{"compound": "SrScCu2", "space_group": "No. 123", "method": "DFT-r2SCAN", "quadrupole coupling size (Sc) [MHz]": 16.7, "highest NQR line (Sc) [MHz]": 3.57, "field gradient Vzz (Cu) [×10²¹ V/m²]": -2.42, "field gradient's asymmetry (Cu)": 0.00, "quadrupole coupling size (Cu) [MHz]": 12.9, "highest NQR line (Cu) [MHz]": 6.43}
{"compound": "KTlCuCl3", "space_group": "No. 63", "method": "r²SCAN+rVV10", "mean Bader basin volume (K) [Å³]": 20.8, "mean Bader basin volume (Tl) [Å³]": 27.9, "mean Bader basin volume (Cu) [Å³]": 13.8, "mean Bader basin volume (Cl) [Å³]": 29.5}
{"compound": "HfZr2Pd4Sb4", "space_group": "Pm", "method": "DFT-r2SCAN", "states at the Fermi level per eV per atom of its element (Hf 5d)": 0.29, "states at the Fermi level per eV per atom of its element (Zr 4d)": 0.41, "states at the Fermi level per eV per atom of its element (Pd 4d)": 0.093, "states at the Fermi level per eV per atom of its element (Sb 5s)": 0.008, "states at the Fermi level per eV per atom of its element (Sb 5p)": 0.10}
{"compound": "V4NiGeC2", "space_group": "No. 187", "method": "DFT-r2SCAN", "calculated band gap [eV]": 0.00}
{"compound": "ZnGa2Te2S2", "space_group": "No. 1", "method": "r²SCAN+rVV10", "elastic constant (C45) [GPa]": -0.5, "elastic constant (C46) [GPa]": 1.1, "elastic constant (C56) [GPa]": 0.2}
{"compound": "Cr2PdAu6", "space_group": "No. 12", "method": "DFT-r2SCAN", "volume [Å³ per atom]": 16.7}
{"compound": "CoPdPt", "space_group": "Cmcm", "method": "DFT-r2SCAN", "elastic constant (C11) [GPa]": 394, "elastic constant (C12) [GPa]": 123, "elastic constant (C13) [GPa]": 143, "elastic constant (C22) [GPa]": 328, "elastic constant (C23) [GPa]": 169, "elastic constant (C33) [GPa]": 323}
{"compound": "C14H14Cl2Zr", "space_group": "No. 15", "method": "DFT-HSE06", "calculated band gap [eV]": 3.28}
{"compound": "BaCa2MgPt", "space_group": "P4/mmm", "method": "DFT-r2SCAN", "remark": "metallic, and in good metals electrons carry most of the heat", "bulk over shear modulus": 1.88, "longitudinal sound speed [km/s]": 3.59, "transverse sound speed [km/s]": 2.00, "mean sound speed [km/s]": 2.23, "Debye temperature [K]": 205, "minimum lattice thermal conductivity [W/(m K)]": 0.40}
{"compound": "KLiCoO3", "space_group": "No. 63", "method": "DFT-r2SCAN", "mean spins with what they induce (Co) [μB]": 2.9}
{"compound": "PbCd2MnO6", "space_group": "No. 14", "method": "r²SCAN+U", "sizes of spin moments (with spin-orbit coupling, Mn) [μB]": 2.69, "net spin moment (with spin-orbit coupling) [μB per formula unit]": 3.00}
{"compound": "Y2NbRu5Si2", "space_group": "No. 127", "method": "DFT-r2SCAN", "permittivity at 633 nm (ε1)": 20, "permittivity at 633 nm (ε2)": 21}
{"compound": "Rb3Sn2(SO4)2Cl3", "space_group": "C2/m", "method": "r²SCAN shifted to the HSE06 gap", "onset of direct absorption at 1 per μm [eV]": 4.29, "calculated onset above band gap [eV]": 0.40, "onset of direct absorption at 10 per μm [eV]": 4.67, "direct absorption at 589 nm [per μm]": 0.00, "efficiency of an ideal solar cell 0.5 μm thick by direct absorption [%]": 0.0}
{"compound": "Mg5Sn2Si2", "space_group": "No. 64", "method": "DFT-r2SCAN", "field gradient Vzz (Sn) [×10²¹ V/m²]": -18.7, "field gradient's asymmetry (Sn)": 0.26, "field gradient Vzz (Si) [×10²¹ V/m²]": 1.32, "field gradient's asymmetry (Si)": 0.29}
{"compound": "CuAu-ordered GaAlN2", "space_group": "P-4m2", "method": "DFT-r2SCAN", "mean Bader basin volume (Ga) [Å³]": 9.2, "mean Bader basin volume (Al) [Å³]": 3.8, "mean Bader basin volume (N) [Å³]": 15.3}
{"compound": "Pt2Cu3Ga", "space_group": "No. 15", "method": "DFT-r2SCAN", "unscreened plasma energy of free electrons [eV]": 5.73, "least unscreened plasma energy over polarisations [eV]": 4.73, "lowest plasmon [eV]": 14.18, "plasmonic quality −ε1/ε2 at 633 nm": 0.35, "sunlight absorbed by an opaque piece [%]": 37, "daylight through a 10 nm film [%]": 27}